First-principles data

Task: estimate the PBEsol on HSE06 geometries result for the Hg_{Hf} defect in monoclinic HfO2 (space group #14) (charge -1, spin 1/2, about C1 symmetry, nucleus: Hf with 7 O at 2.05 to 2.26 Å, 2.08 Å from the atom with the most spin).
Answer: net spin on the atom (in its Voronoi cell) -0.001 electrons

Task: estimate the DFT-HSE06 result for vanadium at the silicon position adjacent to scandium at the silicon position in 4H-SiC (4H polytype, charge +1, spin 1/2, on the quasi-cubic site of Si and the quasi-cubic site of Si, about C1 symmetry, nucleus: Si with 4 C at 1.86 to 1.88 Å, 1.86 Å from the atom with the most spin).
Answer: net spin on the atom (in its Voronoi cell) 0.001 electrons, net s spin on the atom (in its PAW sphere) -0.003 electrons, net p spin on the atom (in its PAW sphere) -0.006 electrons and net d spin on the atom (in its PAW sphere) 0.009 electrons

Q: What does DFT-HSE06 give for Mn_{i}–Au_{Si} in c-Si (charge -1, spin 5/2, about C3v symmetry, nucleus: Mn with 9 Si at 2.50 to 2.76 Å and 1 Au at 2.52 Å, part of the defect and with the most spin) (remark: sensitive to the k-mesh)?
A: The net spin on the atom (in its Voronoi cell) is 4.169 electrons, the net s spin on the atom (in its PAW sphere) is 0.041 electrons, the net p spin on the atom (in its PAW sphere) is 0.035 electrons and the net d spin on the atom (in its PAW sphere) is 3.964 electrons.